Computed values

compound & symmetry & system & functional & cell parameter a [Å] & b lattice parameter [Å] & lattice parameter c [Å] & density ρ [g/cc] & mean distance to the closest neighbouring atom [Å] & shortest Pt nearest-neighbour distance [Å] \\
\hline
Pt3PdSi4 & Pm, No. 6 & -0.75% uniaxial strain along [100] & GGA-PBEsol & 5.517 & 3.593 & 5.962 & 11.30 & 2.420 & 2.413 \\